diffusion of the pair of substitutional Mn and a vacancy on Al sites along the Σ5 (310)[001] symmetric tilt grain boundary in CsCl-type IrAl / r²SCAN (remark: not checked against measurements) / segregation energy from the same defect in bulk IrAl (negative if bound) 0.40 eV